Calculated properties

Formula & Space group & System & Theory & Result \\
\hline
MgSbSe2I & C2/m & - & PBEsol & lowest ω_opt(Γ) (< 0 if imaginary) 40.32 1/cm; mean electronic dielectric constant ε_∞ 9.811; long-wavelength refractive index n_∞ averaged over polarisation directions 3.132 \\
Al2Tl2SSe3 & P3m1 & - & PBEsol & lowest ω_opt(Γ) (< 0 if imaginary) 32.13 1/cm \\
Zr2InN & R-3m & in the Ti2InN lattice & r²SCAN & lowest ω_opt(Γ) (< 0 if imaginary) 124.9 1/cm; basal-plane resistivity due to electron-phonon scattering at room temperature 13.51 micro-ohm cm; c-axis electron-phonon resistivity at room temperature 17.03 micro-ohm cm; electron-phonon interaction constant lambda 0.271; electron MFP at room temperature 12.53 nm \\
3C-silicon carbide & - & +1% biaxial (111) strain at constant perpendicular cell length & PBEsol & lowest ω_opt(Γ) (< 0 if imaginary) 767.6 1/cm \\